First-principles data

* CH₃* → CH₂* + H* on CH₃-precovered Mo(110) (7.1 CH₃/nm²), cell cross-section 1.12 nm^2: rev-vdW-DF2 (remark: not checked against measurements; the layer rearranges into a higher form than its reference, and a lower one may exist) reaction energy (each species adsorbed separately) -0.37 eV
* c-[C(C(CH)(CH₃))CHCHC(CH₂)CHCH]* + O* → c-[C(C(C)(CH₃))CHCHC(CH₂)CHCH]* + OH* on Ru(0001): optB88-vdW//rev-vdW-DF2 (remark: not checked against measurements) reaction energy (each species adsorbed separately) 0.35 eV